Simulation summary

r2SCAN meta-GGA gives tetragonal ZrCuGe$_2$ (space group P4/nmm) a calculated band-gap energy of 0.0 eV.
r²SCAN+rVV10 predicts that tetragonal Zr$_2$SbN$_2$ (space group I4/mmm) has a ρ$_{calc}$ of 6.24 g/cm^3, a cohesive energy per atom of 6.28 eV/atom and a density of states at the Fermi energy of 0.12 per eV per atom.
r²SCAN+U predicts that rhombohedral Li$_2$FeCrO$_4$ (space group R-3m) has a maximum local magnetic moment of 3.99 μB, a magnetization of 0.00 T and an energy gain of the FM state over the most stable alternative spin configuration of -3 meV per magnetic atom.
GGA-PBE gives rhombohedral K$_3$Mo$_2$F$_9$ (space group R3m) a calculated band-gap energy of 2.1 eV.
r²SCAN+rVV10 predicts that SnReCl8 (space group P2) has a maximum local magnetic moment of 1.57 μB, a magnetization of 0.00 T and an energy gain of the FM state over the most stable alternative spin configuration of -22.3 meV per magnetic atom.
constrained RPA (on PBEsol's bands without spin) predicts that rhombohedral molybdenum trifluoride (MoF$_3$) (space group R-3c) has a constrained-RPA on-site interaction U for the frontier d manifold of 4.3 eV, a cRPA Hund's coupling J for the frontier d bands of 0.38 eV, a U/W (cRPA, frontier d bands) of 3.09 and an interionic electron-transfer cost normalised to the hopping-induced spread of the orbitals of 3.90.
r²SCAN+U gives orthorhombic ZnWMoO$_4$ (space group Ima2) a V/N of 12 Å3/atom.
r²SCAN+U predicts that MnBO3 (space group C2/c) has a V/N of 9 Å3/atom.
r²SCAN+U+rVV10 predicts that alpha-quartz GeO2 (space group P3121) has a net magnetic moment μ of 0.0 Bohr magnetons per atom.
GGA-PBE gives cubic rhenium monoxide (ReO) (space group Pm-3m) a shear modulus of 103 GPa and a modulus of elasticity of 279 GPa.
GGA-PBE gives trigonal Rb$_3$ScBr$_6$ (space group P-31c) a calculated E$_g$ (direct) of 3.46 eV.
r²SCANh predicts that Rb4WO5 (space group I4) has a calculated band-gap energy of 4.3 eV.